Computed values

compound; space group; system; theory; result
AuKCl2(100) surface; C2/m; 16.3 Å thin film; HSE06; theoretical smallest direct gap 5.164 eV
PtRh2V(100) surface; Ama2; 6.5 Å thin film; MS1; work function 5.21 eV
CSiO4; P2_1; -; PBEsol+D3; "theoretical widest gap near the Fermi level 6.255 eV; theoretical gap between filled and empty levels 6.255 eV"
CuTiHf; P4/nmm; -; r2SCAN; "lattice constant a 3.072 Å; lattice constant c 10.70 Å; density 9.535 g/cm³; mean distance to the nearest neighbour 2.721 Å; shortest distance between two atoms 2.648 Å"
SnKFBr2; P2_1/m; freestanding sheet, 2-layer-thick film; r²SCAN+D3(BJ); cleavage energy 0.26 J/m2
Re2U; P6_3/mmc; -; LDA; density of states within about 0.4 eV of the Fermi level 1.756 states/eV per atom
InGd3O6; R-3; Zn substitutional on In (ZnIn) (site 2 of 2), 1 out of 4; r2SCAN; "theoretical widest gap near the Fermi level 3.786 eV; theoretical gap between filled and empty levels 0.000 eV"
VHf2N3; P-3m1; W substitutional on vanadium (W_V), 1 out of 4; PBEsol+DMFT; "largest lasting moment of a d shell in the paramagnet 1.855 μB; largest instantaneous moment of a d shell 2.365 μB"